DFT results

Within a mean-field microkinetic model on rev-vdW-DF2 (worse than guessing on published processes), thermally activated (plasma-free) ALD of CoSi on CoSi(100) exposing both Co and Si, half-cycles in the order Co(CO)3(NO), Si2H6 (doses: 10 Pa for 2 s then 100 Pa for 10 s, with 5 s purges) (remark: this model missed its lab check; growth from the precursor alone may be false; the model has no sink for the precursor's carbon, so any that stays limits growth; saturation is unsure, as dense layers rebuild the surface; no growth of CoSi, with solid Si3N4 favoured; that may be false, as this functional puts deposition too far uphill) is found to have a net per-cycle Co growth at 100 °C of 0.00 atoms/nm² and a net per-cycle Si growth at 100 °C of 0.00 atoms/nm².
thermal ALD, film: CoSi2, starting surface: CoSi2(111), Si-terminated, pulse sequence: Co(CH2CHCH2)(CO)3, SiH3Cl (doses: 10 Pa for 2 s then 100 Pa for 10 s, with 5 s purges) was studied in a mean-field microkinetic model on r²SCAN+rVV10//rev-vdW-DF2 (worse than guessing on published processes) (remark: this model missed its lab check; growth from the precursor alone may be false; the model has no sink for the precursor's carbon, so any that stays limits growth; some by-products' volatility is assumed; saturation is unsure, as dense layers rebuild the surface; no growth of CoSi2, with solid C favoured; that may be false, as this functional puts deposition too far uphill), where its net per-cycle Co growth at 200 °C equals 0.14 atoms/nm² and its net per-cycle Si growth at 200 °C equals 0.28 atoms/nm².